compound; space group; case; method; result
Tb2Co2I; P6_3/mmc; -; DFT (r2SCAN); "Tb RMS displacement per axis at 298 K 0.093 angstrom; Co RMS displacement per axis at 298 K 0.095 angstrom; I RMS displacement per axis at 298 K 0.104 angstrom"
beta-tellurium(VI) oxide; -; at 300 K; DFT (r2SCAN); "lattice contribution to the thermal conductivity parallel to a 51 W/m·K; κ_ph ∥ b 51 W/m·K; κ_ph ∥ c 79 W/m·K"